Computed values

With r²SCAN, we obtain for an In atom (with a share of the trapped electrons; neighbours O at 2.12, 2.14 and 2.34 Å; nearest metal Zn at 2.82 Å; 1.46 Å from the defect) at an O vacancy (charge 0; the missing O was bonded to 2 In and 2 Zn; nearest metals In at 1.5 Å, Zn at 2.3 Å, In at 2.3 Å, Zn at 3.3 Å and Ga at 3.4 Å) in low-density a-InGaZnO4 model with ρ = 5.24 g·cm⁻³ (remark: a learned potential made the glass) a gain of s electrons in the atom's sphere (relative to the same atom without the defect) of 0.23.